When orthorhombic V₆Cr₄MoIn (Immm, No. 71) is calculated with DFT-PBEsol, the average volume per atom is 13 Å³/atom.
We ran DFT-r2SCAN on Bi substituting for Sn (Bi_{Sn}) in tetragonal MgCu₂SnTe₄ (I4̄2m, No. 121) (1/4 substitution) and found that its ΔE_sub is 0.8 eV.
When the (311) surface of α′-Ag3In (Pm-3m) (6.2 Å film) is calculated with DFT-r2SCAN, the surface energy γ is 0.9 J/m2.
We ran DFT-r2SCAN on cubic ordered RbMg₀.₅Cd₀.₅F₃ (Fm3̄m, No. 225) and found that its cell length a is 8.448 angstrom.